Within r2SCAN ΔSCF on r2SCAN+rVV10 geometries, a surface Zn atom (bonded to 4 O, and to O of the adsorbate; 1.1 Å below the adsorbate-free surface's top heavy atom) beside adsorbed atomic O on hydroxylated wz-ZnO(0001) (5.6 μ-OH nm⁻²) (adsorption density 0.92 nm⁻²) (remark: the slab has an unscreened polarization field; the slab's own field lowers the top's lines by roughly 0.2 eV against the substrate's; a bond of the surface opens) is found to have a core-level Zn 2p3/2 binding-energy shift (relative to the substrate's own line) of 0.27 eV and an initial-state part of the Zn 2p3/2 shift (relative to the substrate's own line) of -0.10 eV.